DFT results

- zinc-blende AgI: DFT-LDA (remark: doubtful: it includes the strain energy of another functional's geometry) total energy with respect to the P63mc structure 15.27 meV/atom